[r2SCAN] Ba-Au-In compound Ba4AuIn2 (I4/mmm, tetragonal): site moments (Au) = 0.03 μB, site moments (In) = 0.04 μB
[r2SCAN+rVV10] Sn-Bi compound SnBi3 (Pmmn, orthorhombic): field gradient Vzz (Sn) = 4.75 ×10²¹ V/m², field gradient's asymmetry (Sn) = 0.13
[r2SCAN] iron nickel antimonide Fe4Ni15Sb (P4/mmm, tetragonal): electrons per atom (filled shells, Sb 5p) = 3.6, band centre from the Fermi level (filled shells, Sb 5p) = -5.50 eV
[r2SCAN] calcium yttrium sulfide CaYS2 (P6_3/mmc, hexagonal): colour CIELAB (L*) = 49, colour CIELAB (a*) = 15, colour CIELAB (b*) = 31, colour CIELAB (C*) = 34